First-principles data

## gaseous Ta(OH)2, name: dihydroxotantalum
ωB97M-V//ωB97X-D3(BJ) results
Ta 5d share of the extra electron's orbital in the relaxed anion: 96 %
root-mean-square radius of the extra electron's orbital in the relaxed anion: 1.4 Å